Within DD-PBE0 on HSE06 geometries, the (Fᵢ + Nb_Hf) complex in monoclinic hafnia [#14] (charge -1, spin 1/2, about C1 symmetry, nucleus: Nb with 7 O at 2.02 to 2.35 Å and 1 F at 2.50 Å, part of the defect and with the most spin) (remark: transition-metal guests' couplings missed their lab check; much of the isotropic part may be the PAW potential's error; the PAW potential put a test molecule's isotropic part far off; the orbital term is left out, and may be large) is found to have an isotropic HFCC of niobium-93 of -284 MHz.
Within DD-PBE0 on HSE06 geometries, the (Fᵢ + Nb_Zr) complex in m-zirconium dioxide (charge +1, spin 1/2, about C1 symmetry, nucleus: Nb with 7 O at 1.91 to 2.33 Å, part of the defect, 3.91 Å from the atom with the most spin) (remark: transition-metal guests' couplings missed their lab check; a lower, rearranged state exists) is found to have an isotropic HFCC of niobium-93 of 0.90 MHz and an anisotropic hyperfine constant b of ⁹³Nb (A∥ = a + 2b) of 0.33 MHz.
Within r2SCAN on HSE06 geometries, a Nb_C center in diamond (carbon) (charge -1, spin 1, about Td symmetry, nucleus: Nb with 12 C at 1.90 to 2.59 Å, part of the defect and with the most spin) (remark: transition-metal guests' couplings missed their lab check; much of the isotropic part may be the PAW potential's error; the PAW potential put a test molecule's isotropic part far off; the orbital term is left out, and may be large; in a test radical the isotropic part was over 25% off the all-electron value) is found to have an isotropic HFCC of niobium-93 of -122 MHz.